Calculated properties

hydroxyl-terminated alpha-Al2O3(0001) with 5.1 terminal and 5.1 bridging OH groups per square nanometer, surface Al atom (bonded to 4 O, and to O of the adsorbate; 1.6 Å below the adsorbate-free surface's top heavy atom) beside intact adsorbed MeOH, coverage 0.73 per nm²
functional: HSE06 ΔSCF on r2SCAN+rVV10 geometries
remark: its calibration, in a metal, may not carry over; a bond of the surface opens
BE(Al 2p3/2) relative to E_vac of the surface prior to adsorption (single-line experimental calibration): 80.53 eV

uncovered (111) face of aluminum, surface Al atom (bonded to 8 Al, and to O of the adsorbate; 0.2 Å above the adsorbate-free surface's top heavy atom; one of 2 alike) beside reacted RuO4 (split into O3Ru (on Al) and O (on Al)), coverage 0.91 per nm²
functional: r2SCAN ΔSCF on r2SCAN+rVV10 geometries
remark: its lab check passed, but had no case like this; other products may be lower
binding energy of the Al 2p3/2 photoemission line (zero at the Fermi level, calibrated using one measured line): 73.15 eV
Al 2p3/2 binding energy shift relative to the substrate peak: 0.50 eV
Al 2p3/2 initial-state shift vs. the substrate line: 0.45 eV
relaxation contribution to the Al 2p3/2 chemical shift with respect to the substrate peak: 0.05 eV

bare, unpassivated (10-10) AlN, surface Al atom (bonded to 3 N, and to Cl of the adsorbate; level with the adsorbate-free surface's top heavy atom; one of 2 alike) beside the adsorbed product of the step Si2Cl6 → SiCl3* + SiCl3* (SiCl3 = trichlorosilyl), coverage 1.08 per nm²
functional: r2SCAN ΔSCF on r2SCAN+rVV10 geometries
remark: its lab check passed, but had no case like this; its calibration, in a metal, may not carry over; the product may have lower forms
BE(Al 2p3/2) relative to E_vac of the surface prior to adsorption (single-line experimental calibration): 78.00 eV